Computed values

At the r²SCAN level, BaAu3Ga (I4mm) shows a quadrupole coupling size (Ga) of 5.05 MHz and a highest NQR line (Ga) of 2.52 MHz.
At the r²SCAN level, La8Co2N (C2/m) shows a quadrupole coupling size (N) of 0.371 MHz and a highest NQR line (N) of 0.289 MHz.
According to r2SCAN+U, double perovskite NiMnSc2O6 has a quadrupole coupling size (Mn) of 15.9 MHz, a highest NQR line (Mn) of 4.70 MHz, a field gradient Vzz (Sc) of -4.58 ×10²¹ V/m², a field gradient's asymmetry (Sc) of 0.85, a quadrupole coupling size (Sc) of 24.4 MHz and a highest NQR line (Sc) of 4.81 MHz.
According to r2SCAN+rVV10, Bi3In5S12 (Ia-3d) has a quadrupole coupling size (S) of 7.95 MHz and a highest NQR line (S) of 4.06 MHz.
At the r²SCAN level, ScZr2Rh5 (Pbam) shows a quadrupole coupling size (Zr) of 4.35 MHz and a highest NQR line (Zr) of 1.30 MHz.
According to r2SCAN+U, BaMnTeO6 (P312) has a quadrupole coupling size (Mn) of 8.44 MHz, a highest NQR line (Mn) of 2.53 MHz, a field gradient Vzz (Te) of 2.81 ×10²¹ V/m², a field gradient's asymmetry (Te) of 0.03, a field gradient Vzz (O) of 9.15 ×10²¹ V/m² and a field gradient's asymmetry (O) of 0.94.
At the r²SCAN level, Au4GaBi (C2/m) shows a quadrupole coupling size (Bi) of 203 MHz and a highest NQR line (Bi) of 33.2 MHz.
At the r²SCAN level, Mg2Pt4CuSi3 (P-4m2) shows a quadrupole coupling size (Cu) of 14.1 MHz and a highest NQR line (Cu) of 7.03 MHz.
According to r²SCAN, Mo3Pt2N (P4132) has a quadrupole coupling size (N) of 0.320 MHz and a highest NQR line (N) of 0.240 MHz.
According to r²SCAN, ScHf2Rh (Immm) has a quadrupole coupling size (Hf) of 1450 MHz, a highest NQR line (Hf) of 294 MHz, a field gradient Vzz (Rh) of -5.04 ×10²¹ V/m² and a field gradient's asymmetry (Rh) of 0.29.
According to r2SCAN+rVV10, C22H22Cl2CuN2O8S2 (P-1) has a quadrupole coupling size (Cu) of 56.9 MHz, a highest NQR line (Cu) of 28.5 MHz, a field gradient Vzz (S) of -18.5 ×10²¹ V/m², a field gradient's asymmetry (S) of 0.81, a quadrupole coupling size (S) of 31.0 MHz and a highest NQR line (S) of 17.1 MHz.
According to r²SCAN, WC-type ZrS (P-6m2) has a quadrupole coupling size (S) of 1.62 MHz and a highest NQR line (S) of 0.809 MHz.
At the r²SCAN level, K2Mg(H2P2O7)2·2H2O (P-1) shows a quadrupole coupling size (Mg) of 1.18 MHz and a highest NQR line (Mg) of 0.317 MHz.
According to r2SCAN+rVV10, Zn3AsI2Cl (Pm) has a quadrupole coupling size (Cl) of 21.0 MHz and a highest NQR line (Cl) of 10.5 MHz.
According to r2SCAN+rVV10, C9H20LiN3O2S (P-1) has a quadrupole coupling size (S) of 4.62 MHz and a highest NQR line (S) of 2.62 MHz.
At the r²SCAN level, La2YbNbO6 (P21/c) shows a quadrupole coupling size (Nb) of 76.2 MHz and a highest NQR line (Nb) of 12.7 MHz.
According to r²SCAN, YFePdGe2 (I-4m2) has a quadrupole coupling size (Pd) of 21.3 MHz, a highest NQR line (Pd) of 6.24 MHz, a field gradient Vzz (Ge) of 5.33 ×10²¹ V/m², a field gradient's asymmetry (Ge) of 0.67, a quadrupole coupling size (Ge) of 25.3 MHz and a highest NQR line (Ge) of 4.05 MHz.
At the r2SCAN+rVV10 level, Rb6H2ICl3 (C2/m) shows a quadrupole coupling size (I) of 58.2 MHz and a highest NQR line (I) of 17.2 MHz.
At the r²SCAN level, Fe2CoZnN (P4/mmm) shows a quadrupole coupling size (N) of 0.314 MHz and a highest NQR line (N) of 0.236 MHz.
According to r²SCAN, CuInV4S8 (I-4m2) has a quadrupole coupling size (In) of 33.8 MHz, a highest NQR line (In) of 5.63 MHz, a field gradient Vzz (V) of -3.47 ×10²¹ V/m², a field gradient's asymmetry (V) of 0.83, a quadrupole coupling size (V) of 4.36 MHz and a highest NQR line (V) of 0.866 MHz.
According to r2SCAN+rVV10, RbZnIBr2 (P21/m) has a quadrupole coupling size (Zn) of 30.9 MHz, a highest NQR line (Zn) of 9.25 MHz, a field gradient Vzz (I) of 36.7 ×10²¹ V/m², a field gradient's asymmetry (I) of 0.20, a quadrupole coupling size (I) of 610 MHz and a highest NQR line (I) of 182 MHz.
At the r2SCAN+U level, Na2MgMnCl6 (R3) shows a quadrupole coupling size (Mn) of 0.828 MHz and a highest NQR line (Mn) of 0.248 MHz.
At the r²SCAN level, CsIrHF6 (P1) shows a quadrupole coupling size (H) of 0.074 MHz and a highest NQR line (H) of 0.057 MHz.
At the r²SCAN level, Mg2ZrPd2 (Cmmm) shows a quadrupole coupling size (Zr) of 15.8 MHz, a highest NQR line (Zr) of 4.73 MHz, a field gradient Vzz (Pd) of -2.61 ×10²¹ V/m², a field gradient's asymmetry (Pd) of 0.34, a quadrupole coupling size (Pd) of 41.7 MHz and a highest NQR line (Pd) of 12.3 MHz.
At the r²SCAN level, ordered In0.25Al0.75BO3 (R32) shows a quadrupole coupling size (Al) of 1.38 MHz and a highest NQR line (Al) of 0.409 MHz.
According to r2SCAN+rVV10, ZrSCl3 (P2/c) has a quadrupole coupling size (S) of 34.8 MHz and a highest NQR line (S) of 17.4 MHz.
According to r2SCAN+rVV10, C2H7BF4N4O (P21/c) has a quadrupole coupling size (O) of 7.81 MHz and a highest NQR line (O) of 2.14 MHz.
At the r2SCAN+U level, CaCo(AsO4)F (C2/c) shows a quadrupole coupling size (Co) of 93.7 MHz, a highest NQR line (Co) of 19.3 MHz, a field gradient Vzz (As) of 1.58 ×10²¹ V/m², a field gradient's asymmetry (As) of 0.42, a quadrupole coupling size (As) of 11.8 MHz and a highest NQR line (As) of 6.09 MHz.
At the r²SCAN level, ordered LaIr2In0.5Ga1.5 (P-4m2) shows a quadrupole coupling size (In) of 59.9 MHz and a highest NQR line (In) of 9.99 MHz.
At the r²SCAN level, SmCoAsO (P4/nmm) shows a quadrupole coupling size (As) of 4.91 MHz, a highest NQR line (As) of 2.46 MHz, a field gradient Vzz (O) of 1.28 ×10²¹ V/m², a field gradient's asymmetry (O) of 0.00, a quadrupole coupling size (O) of 0.790 MHz and a highest NQR line (O) of 0.237 MHz.
According to r2SCAN+rVV10, InNbTe2 (P-6m2) has a quadrupole coupling size (Nb) of 42.6 MHz, a highest NQR line (Nb) of 7.09 MHz, a field gradient Vzz (Te) of -1.54 ×10²¹ V/m² and a field gradient's asymmetry (Te) of 0.00.
According to r2SCAN+U+rVV10, Tl2MnGeBr6 (R-3) has a quadrupole coupling size (Br) of 159 MHz and a highest NQR line (Br) of 79.9 MHz.